Simulation summary

crystal & space group & system & functional & result & experiment \\
\hline
Mn$_{2}$VSi & P4/mmm & biaxial ε$_{∥}$ = -1.5%, (001) plane & DFT (PBEsol) & a-axis length 3.858 Å; unit cell dimension c 2.908 Å; calculated density 7.247 g/cm3; nearest-neighbor distance averaged over all atoms 2.416 Å; shortest Mn–neighbor distance in the first coordination shell 2.416 Å; first-shell Mn bond distance (max.) 2.416 Å & - \\
PdFeLa$_{2}$Ge$_{4}$ & Amm2 & NSP calculation & DFT (r2SCAN) & a-axis length 4.330 Å; cell length b 4.385 Å; unit cell dimension c 17.05 Å; calculated density 7.494 g/cm3; nearest-neighbor distance averaged over all atoms 2.595 Å & - \\
AgZrHf & P4/nmm & - & DFT (r2SCAN) & a-axis length 3.227 Å; unit cell dimension c 11.99 Å; calculated density 10.04 g/cm3; nearest-neighbor distance averaged over all atoms 2.997 Å; minimum distance from Ag to any other atom 2.969 Å & - \\
Pb$_{7}$SSe$_{4}$Te$_{2}$ & R-3m & - & DFT (r2SCAN) & a-axis length 4.420 Å; unit cell dimension c 75.72 Å; calculated density 7.984 g/cm3; nearest-neighbor distance averaged over all atoms 3.100 Å & - \\
ordered BBr$_{1.5}$I$_{1.5}$ & Pm & under an applied pressure of 6 GPa & HSE06+D3 & a-axis length 6.136 Å; cell length b 6.225 Å; unit cell dimension c 6.250 Å; calculated density 5.123 g/cm3; nearest-neighbor distance averaged over all atoms 1.956 Å; shortest I–neighbor distance in the first coordination shell 2.075 Å & - \\
Cu$_{5}$Ag$_{3}$ & P2/m & biaxial ε$_{∥}$ = +3%, (001) plane & DFT (r2SCAN) & a-axis length 5.594 Å; cell length b 2.814 Å; unit cell dimension c 7.096 Å; calculated density 9.537 g/cm3; nearest-neighbor distance averaged over all atoms 2.608 Å; shortest Ag–neighbor distance in the first coordination shell 2.590 Å & - \\
PdV2Se6 & C2/m & - & r2SCAN+D3(BJ) & a-axis length 12.96 Å; cell length b 3.415 Å; unit cell dimension c 8.304 Å; calculated density 6.342 g/cm3; nearest-neighbor distance averaged over all atoms 2.470 Å; β angle of the conventional unit cell 103.6 deg & - \\
Pb$_{2}$CSn & Ama2 & biaxial ε$_{∥}$ = +1%, (001) plane & DFT (r2SCAN) & a-axis length 3.719 Å; cell length b 10.80 Å; unit cell dimension c 10.62 Å; calculated density 8.486 g/cm3; nearest-neighbor distance averaged over all atoms 2.227 Å; shortest Sn–neighbor distance in the first coordination shell 2.143 Å & - \\
Zn$_{4}$AuCuPt$_{2}$La$_{2}$ & P-4m2 & uniaxial [110] strain of +2.25% & DFT (r2SCAN) & a-axis length 4.186 Å; unit cell dimension c 11.11 Å; calculated density 10.16 g/cm3; nearest-neighbor distance averaged over all atoms 2.676 Å; shortest Cu–neighbor distance in the first coordination shell 2.543 Å; first-shell Cu bond distance (max.) 2.543 Å & - \\
Mn$_{2}$UGe$_{2}$ & I4/mmm & biaxial ε$_{∥}$ = +3.6%, (001) plane & DFT (PBEsol) & a-axis length 3.996 Å; unit cell dimension c 10.21 Å; calculated density 10.05 g/cm3; nearest-neighbor distance averaged over all atoms 2.534 Å; shortest Mn–neighbor distance in the first coordination shell 2.397 Å; first-shell Mn bond distance (max.) 2.397 Å & unstrained Mn2UGe2 (ThCr2Si2 type, I4/mmm): a = 3.993, c = 10.809 Å \\
Pt$_{4}$GeTe$_{5}$ & R-3m & - & DFT (r2SCAN) & a-axis length 3.977 Å; unit cell dimension c 48.21 Å; calculated density 11.25 g/cm3; nearest-neighbor distance averaged over all atoms 2.777 Å & - \\
AuV$_{2}$ & C2/m & - & DFT (r2SCAN) & a-axis length 9.364 Å; cell length b 3.171 Å; unit cell dimension c 6.196 Å; calculated density 11.32 g/cm3; nearest-neighbor distance averaged over all atoms 2.552 Å; β angle of the conventional unit cell 107.6 deg & - \\